With vdW-DF3-opt2, we obtain for ordered HgS₀.₇₅Te₀.₂₅ (Pm, #6) a ΔHf of -0.1 eV per atom.